{"compound": "bare AlN(10-10)", "system": "surface N atom (bonded to 3 Al, and to C of the adsorbate; level with the adsorbate-free surface's top heavy atom; one of 2 alike) beside reacted hexafluoroacetylacetone (enol) (split into C5H2F5O2 (on Al and N) and F (on Al)), coverage 1.08 per nm²", "method": "HSE06 ΔSCF on r2SCAN+rVV10 geometries", "remark": "its lab check passed, but had no case like this; other products may be lower", "core-level N 1s binding energy (from the vacuum level of the adsorbate-free surface, calibrated to one measured line) [eV]": 402.61, "core-level N 1s binding-energy shift (relative to the substrate's own line) [eV]": 1.48}
{"compound": "CH3CC adsorbed on θ-CuAl2(101) (Al/Cu-terminated)", "method": "RPBE//rev-vdW-DF2", "remark": "the same calculation in rev-vdW-DF2 missed its lab check", "formation energy (against CH4(g) and H2(g)) [eV]": 4.87}
{"compound": "4H-SiC", "system": "C on the Si site adjacent to a S-for-C substitution, polytype 4H, defect charge 0, positions: C (4-fold Si coordination, 1.88-1.90 Å) and Si (4-fold C coordination, 1.88-1.89 Å)", "method": "r2SCAN", "remark": "such values missed their lab check; the frozen core may make Si's shifts 10 to 20% too large", "initial-state Si 2p binding-energy shift from the perfect crystal (mean over 3 atoms 2.9 Å from the defect's centre) [eV]": 0.46, "initial-state Si 2p binding-energy shift from the perfect crystal (mean over 3 atoms 3.4 Å from the defect's centre) [eV]": -0.29}
{"compound": "rhombohedral YOF", "space_group": "R-3m", "system": "Ir on Y's site", "method": "DD-RSH-CAM", "distance from the Ir atom to its nearest neighbour, O (charge 0) [Å]": 1.87, "displacement of the Ir atom from the lattice site (charge 0) [Å]": 1.05, "distance from the Ir atom to its nearest neighbour, O (charge -1) [Å]": 1.96, "displacement of the Ir atom from the lattice site (charge -1) [Å]": 1.09, "distance from the Ir atom to its nearest neighbour, O (charge -2) [Å]": 2.02, "displacement of the Ir atom from the lattice site (charge -2) [Å]": 1.24}
{"compound": "p(2×2) asymmetric-dimer reconstruction of clean Ge(100)", "system": "N atom (in C2H6N; bonded to 2 C, and to Ge of the surface) of the adsorbed product of the step Zr(NMe2)4 → Zr(NMe2)3* + NMe2*, coverage = 0.78/nm2", "method": "PBEsol ΔSCF on r2SCAN+rVV10 geometries", "remark": "not checked against measurements; the product may have lower forms", "core-level N 1s binding-energy shift (relative to N bonded to 2 C and Zr in gaseous Zr(NMe2)4) [eV]": -0.30}
{"compound": "Ni diffusion along the (10-12)[1-210] symmetric tilt grain boundary in hcp Ru", "method": "r2SCAN", "remark": "this method missed its lab check", "activation energy including any defect formation (along [1-210]) [eV]": 3.91, "activation energy including any defect formation (along [10-1-1]) [eV]": 4.07}
{"compound": "a-CaMgSi2O6", "system": "reaction Si-O + HF → Si-F + H-O of one molecule with one Si-O bond, at the TS, attacked Si[4O] on a representative 1.67 Å bond, leaving O[2Si, 1Ca] at 88° and 111° to the bond", "method": "r2SCAN+rVV10", "remark": "a learned potential made the glass; other bonds change too", "distance from the attacked Si to the leaving O [Å]": 1.88, "distance from the attacked Si to the molecule's F [Å]": 2.05, "distance from the molecule's F to the transferred H [Å]": 1.66, "distance from the leaving O to the transferred H [Å]": 0.99}
{"compound": "intermediate in the gas-phase formation of CoCl(CO)3 and Ti(CH2CHCH2)Cl3 from Co(CH2CHCH2)(CO)3 and TiCl4 via ligand exchange", "system": "spin multiplicity 1, containing both the breaking and the forming bonds", "method": "ωB97X-D3(BJ) (ωB97X-V for some structures)", "entropy at 298 K and 1 bar relative to the separated reactants [J/(mol K)]": -175.8}
{"compound": "VC", "space_group": "Fm-3m", "system": "under uniaxial tension along [111], all other stress components relaxed", "method": "r2SCAN", "remark": "this method missed its lab check; run without spin, though a magnetic state lies lower at the highest stress; in r2SCAN an instability sets in before the peak", "ideal tensile strength (first peak of the true stress) [GPa]": 86.0, "ratio of the ideal strength to the Young's modulus": 0.168}
{"compound": "surface-fluorinated monoclinic HfO2(-111) (F coverage: 18.3 atoms/nm²)", "system": "ligand transfer F* + B(OCH3)3 → OCH3* + BF(OCH3)2, which hands OCH3 to a top Hf atom (originally bonded to 5 F and 3 O), 1.31 nm² surface cell", "method": "transition-state theory on ωB97M-V//r2SCAN+rVV10", "remark": "r2SCAN+rVV10 missed its lab check on barriers; a higher saddle may lie on the way; the barrier may be largely the molecule's release from another site; the starting site has a lower form; the surface is metastable, as it has a lower form", "log10 of the rate of crossing the barrier in s⁻¹ (from the gas at 1 Torr, per free site, 150 °C)": -1.1, "log10 of the rate of crossing the barrier in s⁻¹ (from the gas at 1 Torr, per free site, 250 °C)": -1.0, "log10 of the rate of crossing the barrier in s⁻¹ (from the gas at 1 Torr, per free site, 350 °C)": -0.9, "log10 of the rate constant of crossing the barrier in s⁻¹ (from the adsorbed state, 150 °C)": 2.1, "log10 of the rate constant of crossing the barrier in s⁻¹ (from the adsorbed state, 250 °C)": 4.3, "log10 of the rate constant of crossing the barrier in s⁻¹ (from the adsorbed state, 350 °C)": 5.8}
{"compound": "amorphous indium zinc oxide with an atomic In:Zn ratio of 1:5", "system": "O atom (bonded to 1 In and 3 Zn; to 2 In and 2 Zn without the defect; 2.80 Å from the defect) at an O vacancy holding one H (charge -1; as H on metal; the missing O was bonded to 2 In and 1 Zn; nearest metals In at 1.7 Å, Zn at 1.8 Å, In at 2.6 Å, Zn at 2.8 Å and In at 3.0 Å)", "method": "LAK on r2SCAN geometries", "remark": "such values missed their lab check; a learned potential made the glass; it may ionize in a larger cell; metals trap two of the electrons, and in HSE06 such forms are almost never as stable as charge +1", "quadrupole coupling C_Q of ¹⁷O [MHz]": 2.15}
{"compound": "Si–Ge bond cleavage in SiH(GeH3)2-GeH3 (a cluster model of SiGe) by aqueous F⁻ in the presence of NH4⁺", "system": "associative route in 1 M pre-associated etchant with 3 extra explicit solvent waters", "method": "ωB97M-V/C-PCM//B3LYP-D4", "remark": "this method missed its lab check; the change with temperature is unreliable; ωB97M-V's barriers for Ge and SiGe are far above those from measured etch rates", "log10 of the Eyring rate per bond in s⁻¹ (80 °C, 1 mol/L of preassociated etchant)": -1.8}
{"compound": "the reaction Al(CH3)3* → Al(CH3)2* + CH3* on Al-terminated Al3Ti(110) precovered with 17.9 Ti per nm²", "system": "1.4 nm² cell", "method": "harmonic transition-state theory on r2SCAN+rVV10//rev-vdW-DF2", "remark": "the same calculation in rev-vdW-DF2 missed its lab check on clean surfaces' barriers; the surface itself rearranges; the program warned about an electronic state; the layer rearranges into a lower form than its reference; no saddle was found on the path", "log10 of the backward rate constant in s⁻¹ (300 °C, per site at unit coverages)": 1.9}
{"compound": "α-cristobalite SiO2(101) with 4.9 single silanols per nm²", "system": "band of the O-H stretch of weakly hydrogen-bonded OH bonded to Si (the lower in wavenumber of 2 such; one mode per cell) at the reacting site after the step O-H* + MoCl5 → O-MoCl4* + HCl, 1.6 nm² cell", "method": "r2SCAN+rVV10", "remark": "the product may have lower forms", "mean length of the stretching bonds [Å]": 0.968, "Cartesian force constant between the bond's two atoms (along the bond) [eV/Å²]": 46.1, "hydrogen-bond length from H to Cl [Å]": 2.34}
{"compound": "In-Ga-Zn oxide (amorphous, 3:1:1 metal atomic ratio)", "system": "In atom (neighbours O at 2.06, 2.06, 2.10, 2.13 and 2.33 Å; nearest metal Ga at 3.00 Å), pristine structure from quench run 5", "method": "HSE06 ΔSCF on r2SCAN geometries", "remark": "not checked against measurements; a learned potential made the glass", "core-level In 3d binding-energy shift (relative to its element's mean in the defect-free film) [eV]": -0.06}
{"compound": "Ti at the Σ9 (221)[1-10] symmetric tilt grain boundary in fcc Ir", "system": "substituting for Ir, 4.51 solute atoms per nm²", "method": "r2SCAN", "shortest Ti-Ir distance [Å]": 2.64, "shortest Ti-Ti distance [Å]": 2.72, "Bader charge of the Ti solute [e]": 1.54, "expansion normal to the boundary, relative to the clean one [Å]": 0.00}